Calculated properties

Hf₂Se [P6₃/mmc] / optB88-vdW (remark: doubtful: it includes the strain energy of another functional's geometry) / formation energy: -0.84 eV per atom
MnRuNiGa [F4̄3m] / PBEsol / formation energy: -0.20 eV per atom
HfVO4 [Pmmm] / LDA (remark: doubtful: it includes the strain energy of another functional's geometry) / formation energy: -3.27 eV per atom
wurtz-stannite Ag₂CdSnS₄ / PBEsol / formation energy: -0.35 eV per atom; vs experimental value: Ag2CdSnS4 (phase not stated): formation enthalpy = -383.3 kJ/mol (298 K)
Sr₃Pd₆Sn₃AsP₂ [Fmm2] / optB88-vdW (remark: doubtful: it includes the strain energy of another functional's geometry) / formation energy: -0.77 eV per atom
BaCaO2 [Pnma] / r2SCAN / formation energy: -2.93 eV per atom
Au₂ZnAl₂ [Pmmn] / SOGGA (remark: doubtful: it includes the strain energy of another functional's geometry) / formation energy: -0.33 eV per atom
CuNbSe3 [R-3] / PBEsol / formation energy: -0.48 eV per atom
In₂AlAs₂Sb [Cm] / SG4 / formation energy: -0.12 eV per atom
BaSr₂Ru₃O₉ [R3m] / HSE06 (remark: doubtful: it includes the strain energy of another functional's geometry) / formation energy: -1.83 eV per atom
RbNa₂Au₃BiSb [R3m] / HSE06 / formation energy: -0.42 eV per atom
Rb₂CdSn [Cmcm] / WC (remark: doubtful: it includes the strain energy of another functional's geometry) / formation energy: -0.20 eV per atom
Sn₃O₄ [Pbam] / PBEsol / formation energy: -1.46 eV per atom
GeSb₂Te₄ [Pbam], 2D form, 1 ML / r2SCAN+rVV10 / formation energy: 0.08 eV per atom
Sr₈RuIrO₁₂ [R3̄] / SevenNet-l3i5 (machine-learned potential) / formation energy: -2.29 eV per atom
Sc6Pb2S [P-3m1] / SOGGA / formation energy: -0.69 eV per atom